First-principles data

According to r2SCAN, an O vacancy with added H and F near the interface of nitrided SiO2 on the polar faces of 4H-SiC (0.9 Å into the amorphous SiO2 from interface 1, the Si face, (0001), of 4H-SiC against nitrided SiO2) (remark: one site in one model; one charge is only metastable; the same calculation in HSE06 missed its lab check) has a position of the +1/0 charge transition level relative to the valence-band maximum of 4H-SiC of -0.67 eV.

According to HISS, a near-interface O vacancy plus H at the 4H-SiC(0001)/Al2O3 interface (0.8 Å into the amorphous Al2O3 from interface 1, the Si face, (0001), of 4H-SiC against Al2O3) (remark: one site in one model; the passivant doesn't stay bonded at the defect; the same calculation in HSE06 missed its lab check) has a position of the +3/+1 charge transition level relative to the valence-band maximum of 4H-SiC of 0.58 eV.